amorphous InGaO_x (In/Ga = 1/2), O atom (bonded to 1 In and 2 Ga; 2.84 Å from the defect) at an O vacancy (charge 0; the missing O was bonded to 2 In and 1 Ga; nearest metals Ga at 1.5 Å, In at 1.8 Å, In at 2.3 Å, Ga at 3.4 Å and Ga at 3.4 Å); DFT-r2SCAN (remark: such values missed their lab check; a learned potential made the glass); ¹⁷O QCC (C_Q) 5.26 MHz; asymmetry ηQ of the quadrupole coupling tensor 0.24
amorphous GaZnO_x (Ga/Zn = 2/1), O atom (bonded to 2 Ga and 2 Zn; 2.95 Å from the defect) at interstitial H (charge -1; as H on metal; nearest metals Ga at 1.5 Å, Zn at 2.4 Å, Ga at 2.5 Å, Ga at 2.9 Å and Ga at 3.3 Å); LAK on r2SCAN geometries (remark: such values missed their lab check; a learned potential made the glass; usually not the lowest form at this charge); ¹⁷O QCC (C_Q) 2.87 MHz